Computed values

ScHf2CuAu2Zn3 (Amm2); r2SCAN meta-GGA; states at the Fermi level per eV per atom of its element (Sc 3d) 0.86; states at the Fermi level per eV per atom of its element (Hf 5d) 1.10; states at the Fermi level per eV per atom of its element (Cu 3d) 0.074; states at the Fermi level per eV per atom of its element (Au 5d) 0.080; states at the Fermi level per eV per atom of its element (Zn 3d) 0.012
Mg5VRh6 (Cmmm); r2SCAN meta-GGA; states at the Fermi level per eV per atom of its element (V 3d) 1.10; states at the Fermi level per eV per atom of its element (Rh 4d) 0.46
CaLa4Y3Te8 (R-3m); r2SCAN+rVV10; states at the Fermi level per eV per atom of its element (Ca 3d) 0.28; states at the Fermi level per eV per atom of its element (La 5d) 1.04; states at the Fermi level per eV per atom of its element (La 4f) 0.23; states at the Fermi level per eV per atom of its element (Y 4d) 0.84; states at the Fermi level per eV per atom of its element (Te 5s) 0.005; states at the Fermi level per eV per atom of its element (Te 5p) 0.075
Y8CTe4S3 (R-3m); r2SCAN meta-GGA; states at the Fermi level per eV per atom of its element (Y 4d) 0.57; states at the Fermi level per eV per atom of its element (C 2p) 0.065; states at the Fermi level per eV per atom of its element (Te 5s) 0.004; states at the Fermi level per eV per atom of its element (Te 5p) 0.074; states at the Fermi level per eV per atom of its element (S 3p) 0.046
Rh2CrSi (Cmcm); r2SCAN meta-GGA; states at the Fermi level per eV per atom of its element (Rh 4d) 0.54; states at the Fermi level per eV per atom of its element (Cr 3d) 0.50; states at the Fermi level per eV per atom of its element (Si 3p) 0.098
La3NiGa3Sn2 (P-62m); r2SCAN meta-GGA; states at the Fermi level per eV per atom of its element (Sn 5p) 0.34
Sc2Ti2CSb2 (I4/mmm); r2SCAN meta-GGA; states at the Fermi level per eV per atom of its element (Sc 3d) 0.80; states at the Fermi level per eV per atom of its element (Ti 3d) 0.82; states at the Fermi level per eV per atom of its element (C 2p) 0.13; states at the Fermi level per eV per atom of its element (Sb 5s) 0.005; states at the Fermi level per eV per atom of its element (Sb 5p) 0.11
V2CrPt8 (C2/m); r2SCAN meta-GGA; states at the Fermi level per eV per atom of its element (V 3d) 1.62; states at the Fermi level per eV per atom of its element (Cr 3d) 0.92; states at the Fermi level per eV per atom of its element (Pt 5d) 0.52
MgNiSn3 (Cmmm); r2SCAN meta-GGA; states at the Fermi level per eV per atom of its element (Ni 3d) 0.37; states at the Fermi level per eV per atom of its element (Sn 5s) 0.052; states at the Fermi level per eV per atom of its element (Sn 5p) 0.29
Y3PdPt2InSn2 (Amm2); r2SCAN meta-GGA; states at the Fermi level per eV per atom of its element (Sn 5p) 0.29
Ca2YPd3 (Cmmm); r2SCAN meta-GGA; states at the Fermi level per eV per atom of its element (Ca 3d) 0.35; states at the Fermi level per eV per atom of its element (Y 4d) 0.76; states at the Fermi level per eV per atom of its element (Pd 4d) 0.093
Pd5Cu3 (Fmmm); r2SCAN meta-GGA; states at the Fermi level per eV per atom of its element (Pd 4d) 0.88; states at the Fermi level per eV per atom of its element (Cu 3d) 0.19
Hf4Zr3N8 (C2/m); r2SCAN meta-GGA; states at the Fermi level per eV per atom of its element (Hf 5d) 0.26; states at the Fermi level per eV per atom of its element (Zr 4d) 0.43; states at the Fermi level per eV per atom of its element (N 2p) 0.079
ordered MnCoNiIn0.5Al0.5 (P-4m2); r2SCAN meta-GGA; states at the Fermi level per eV per atom of its element (Mn 3d) 0.28; states at the Fermi level per eV per atom of its element (Co 3d) 0.24; states at the Fermi level per eV per atom of its element (Ni 3d) 0.16; states at the Fermi level per eV per atom of its element (In 5s) 0.030; states at the Fermi level per eV per atom of its element (In 5p) 0.22; states at the Fermi level per eV per atom of its element (Al 3p) 0.20
LaIrSn2 (Cmcm); r2SCAN meta-GGA; states at the Fermi level per eV per atom of its element (La 5d) 0.35; states at the Fermi level per eV per atom of its element (La 4f) 0.073; states at the Fermi level per eV per atom of its element (Ir 5d) 0.31; states at the Fermi level per eV per atom of its element (Sn 5s) 0.049; states at the Fermi level per eV per atom of its element (Sn 5p) 0.19
Ca2NiSn3 (Fmmm); r2SCAN meta-GGA; states at the Fermi level per eV per atom of its element (Ca 3d) 0.32; states at the Fermi level per eV per atom of its element (Ni 3d) 0.63; states at the Fermi level per eV per atom of its element (Sn 5s) 0.009; states at the Fermi level per eV per atom of its element (Sn 5p) 0.42
TaVGe4 (C2/m); r2SCAN meta-GGA; states at the Fermi level per eV per atom of its element (Ta 5d) 0.52; states at the Fermi level per eV per atom of its element (V 3d) 0.88; states at the Fermi level per eV per atom of its element (Ge 4s) 0.018; states at the Fermi level per eV per atom of its element (Ge 4p) 0.11
Hf2ZrGa4 (I4/mmm); r2SCAN meta-GGA; states at the Fermi level per eV per atom of its element (Hf 5d) 0.87; states at the Fermi level per eV per atom of its element (Zr 4d) 0.92; states at the Fermi level per eV per atom of its element (Ga 4s) 0.009; states at the Fermi level per eV per atom of its element (Ga 4p) 0.16
BaEuZnTe3 (Cmcm); r2SCAN+rVV10; states at the Fermi level per eV per atom of its element (Ba 5d) 0.004; states at the Fermi level per eV per atom of its element (Eu 5d) 0.003; states at the Fermi level per eV per atom of its element (Eu 4f) 0.47; states at the Fermi level per eV per atom of its element (Zn 3d) 0.00; states at the Fermi level per eV per atom of its element (Te 5s) 0.00; states at the Fermi level per eV per atom of its element (Te 5p) 0.004
Y3Pd12In (P4/mmm); r2SCAN meta-GGA; states at the Fermi level per eV per atom of its element (Y 4d) 0.36; states at the Fermi level per eV per atom of its element (Pd 4d) 0.38; states at the Fermi level per eV per atom of its element (In 5s) 0.12; states at the Fermi level per eV per atom of its element (In 5p) 0.17
BaYMg6 (P-6m2); r2SCAN meta-GGA; states at the Fermi level per eV per atom of its element (Ba 5d) 2.00; states at the Fermi level per eV per atom of its element (Y 4d) 2.17
ScHf2NbCo8 (R3m); r2SCAN meta-GGA; states at the Fermi level per eV per atom of its element (Sc 3d) 0.33; states at the Fermi level per eV per atom of its element (Hf 5d) 0.54; states at the Fermi level per eV per atom of its element (Nb 4d) 1.64; states at the Fermi level per eV per atom of its element (Co 3d) 0.54
AgZn4Al7 (P-3m1); r2SCAN meta-GGA; states at the Fermi level per eV per atom of its element (Ag 4d) 0.054; states at the Fermi level per eV per atom of its element (Zn 3d) 0.012; states at the Fermi level per eV per atom of its element (Al 3p) 0.25
Ce2Cr2Si2C (C2/m); r2SCAN meta-GGA; states at the Fermi level per eV per atom of its element (Ce 5d) 0.41; states at the Fermi level per eV per atom of its element (Ce 4f) 1.56; states at the Fermi level per eV per atom of its element (Cr 3d) 0.43; states at the Fermi level per eV per atom of its element (Si 3p) 0.15; states at the Fermi level per eV per atom of its element (C 2p) 0.061
YZr2Ir2In3 (Amm2); r2SCAN meta-GGA; states at the Fermi level per eV per atom of its element (Y 4d) 0.55; states at the Fermi level per eV per atom of its element (Zr 4d) 0.67; states at the Fermi level per eV per atom of its element (Ir 5d) 0.42; states at the Fermi level per eV per atom of its element (In 5s) 0.028; states at the Fermi level per eV per atom of its element (In 5p) 0.42
LaScPd5Si2 (P4/mmm); r2SCAN meta-GGA; states at the Fermi level per eV per atom of its element (La 5d) 0.20; states at the Fermi level per eV per atom of its element (La 4f) 0.034; states at the Fermi level per eV per atom of its element (Sc 3d) 0.81; states at the Fermi level per eV per atom of its element (Pd 4d) 0.16; states at the Fermi level per eV per atom of its element (Si 3p) 0.36
Mg5PdPb (P4/mmm); r2SCAN meta-GGA; states at the Fermi level per eV per atom of its element (Pd 4d) 0.062; states at the Fermi level per eV per atom of its element (Pb 6s) 0.031; states at the Fermi level per eV per atom of its element (Pb 6p) 0.36
LaNiRhGe2 (P4/nmm); r2SCAN meta-GGA; states at the Fermi level per eV per atom of its element (La 5d) 0.50; states at the Fermi level per eV per atom of its element (La 4f) 0.054; states at the Fermi level per eV per atom of its element (Ni 3d) 0.39; states at the Fermi level per eV per atom of its element (Rh 4d) 0.30; states at the Fermi level per eV per atom of its element (Ge 4s) 0.032; states at the Fermi level per eV per atom of its element (Ge 4p) 0.24
Y3Al5 (Pnma); r2SCAN meta-GGA; states at the Fermi level per eV per atom of its element (Y 4d) 0.75; states at the Fermi level per eV per atom of its element (Al 3p) 0.32
La5Ga2Al (I4/mcm); r2SCAN meta-GGA; states at the Fermi level per eV per atom of its element (La 5d) 1.15; states at the Fermi level per eV per atom of its element (La 4f) 0.10; states at the Fermi level per eV per atom of its element (Ga 4s) 0.032; states at the Fermi level per eV per atom of its element (Ga 4p) 0.44; states at the Fermi level per eV per atom of its element (Al 3p) 0.31
HfTaMo (Amm2); r2SCAN meta-GGA; states at the Fermi level per eV per atom of its element (Hf 5d) 0.89; states at the Fermi level per eV per atom of its element (Ta 5d) 0.79; states at the Fermi level per eV per atom of its element (Mo 4d) 0.59
NiRuRh2 (Pmmm); r2SCAN meta-GGA; states at the Fermi level per eV per atom of its element (Ni 3d) 1.10; states at the Fermi level per eV per atom of its element (Ru 4d) 1.08; states at the Fermi level per eV per atom of its element (Rh 4d) 0.88